Computed values

formula  functional  log10(k<sub>f</sub>/s⁻¹) at 200 °C, per site at unit coverages  log10(k<sub>f</sub>/s⁻¹) at 300 °C, per site at unit coverages  log10(k<sub>f</sub>/s⁻¹) at 400 °C, per site at unit coverages  log10 of the reverse rate coefficient in s⁻¹ per surface site at 300 °C, for unit coverages of the reacting species
the reaction Rh(CH2CHCH2)* + O* → Rh(CH2CHCH)* + OH* on Rh(100)  harmonic transition-state theory on RPBE//rev-vdW-DF2  3.9  5.3  6.4  3.9